First-principles data

When a La–La defect pair (La_{Zr}–La_{Zr}) in zirconium silicate (I41/amd) (q = -1, S = 1/2, approximate Cs symmetry) is calculated with DD-PBE0 on HSE06 geometries, the net spin on all the La atoms is 0.02 electrons, the net spin on all the O atoms is 1.01 electrons, the net spin on all the Si atoms is -0.02 electrons and the net spin on all the Zr atoms is -0.01 electrons.